Computed values

compound, symmetry, case, theory, v_median of heat carriers along the axis of smallest κ [km/s], median τ of heat-carrying phonons along the direction of lowest κ [ps]
Cr1 Li1 O8 W2, "C2/c, no. 15", temp. 300 K, r2SCAN+U, 2.2, 13